Within r2SCAN meta-GGA, rhombohedral Zn$_2$MgO$_3$ (No. 160) (gap: name QSGW with the vertex gap 4.593 direct_gap 4.593, wavelength: 222) is found to have an absorption coefficient at 222 nm of 15.46 per μm and a calculated Kane energy of the transition across the least direct gap of 3.09 eV.